DFT results

Mg3SeTe2 in P63mc, (10-10) surface, 7.8 Å film by HSE06@PBE => calculated smallest valence-to-conduction band gap at the same k-point 3.010 eV
rhombohedral GaInAsSb (11-20) surface in R3m, 4.4 Å thick film by LDA => ionization potential 5.16 eV
WMoSe4 in P-3m1, neutral Se-on-W antisite, 36-atom cell, from the pure elements by PBE (remark: doubtful: it includes the strain energy of another functional's geometry) => formation enthalpy 4.91 eV
2H-WTe2 in P63/mmc, sheet, 3 layers by HSE06 => calculated band gap E_g 1.35 eV [experiment: WTe2 (1T'): band gap 0.06 eV (monolayer, film, epitaxial, approximate, spin-orbit gap, STS and ARPES)]
rhombohedral NbSTe in R3m, sheet, 2-layer by PBE+D3(BJ) => cleavage energy E_cl 0.68 J/m²
Fe4Ni in I4/mmm, (001) surface, 21.3 Å film by PBE => electron work function 3.87 eV
tetragonal Si3C2Ge in I-4m2, Al(Si) (next to 4 C), 1-in-15 replacement by PBE => electronic density of states near the Fermi level (within about 0.4 eV) 0.182 states/eV per atom
rhombohedral gallium aluminum indium oxide Ga2AlInO6 in R3, Cd(Ga) (site 2 of 2), 1-in-8 replacement by PBEsol => calculated widest DOS gap near the Fermi level E_F 2.285 eV, calculated E_gap (HOMO-LUMO) 0.000 eV
triclinic Sb4SeTe5 in P-1, neutral Vac(Te) (site 1 of 3), 30 atoms per supercell by r²SCAN+rVV10 => calculated widest DOS gap near the Fermi level E_F 0.318 eV, calculated E_gap (HOMO-LUMO) 0.318 eV
monoclinic indium niobate, W(Nb), 1-in-4 replacement by AM05+U => cell spin magnetic moment 0.999 Bohr magnetons, maximum atom-resolved spin moment 0.502 Bohr magnetons
hexagonal sodium bismuthide in P6_3/mmc by MS2 (remark: doubtful: it includes the strain energy of another functional's geometry) => formation energy from the elements -0.37 eV per atom [experiment: formation enthalpy -190.5 kJ/mol]
trigonal Ge2Si in P3m1, Al(Si) (site 1 of 2), +4.5% equibiaxial strain in (0001) ∥ cubic {111}, replacing 1 in every 8 by SevenNet-l3i5 (machine-learned potential) => substitutional energy -0.09 eV
orthorhombic platinum cobalt silicide PtCo2Si6 (001) surface in Immm, 5.8 Å thick film by PBE => surface energy 1.65 J/m²
rhombohedral scandium indium oxide ScInO3 in R32 by PBE => calculated widest DOS gap near the Fermi level E_F 2.785 eV, calculated E_gap (HOMO-LUMO) 2.785 eV
TiTaCN in R3m, (11-20) surface, 7.7 Å film by PBEsol => electron work function 3.67 eV
rutile molybdenum dioxide (100) surface in P4_2/mnm, 11.7 Å thick film by PBE => electronic density of states near the Fermi level (within about 0.2 eV) 0.384 states/eV per atom, spin polarization near the Fermi level 29.41 %, maximum atom-resolved spin moment 1.832 Bohr magnetons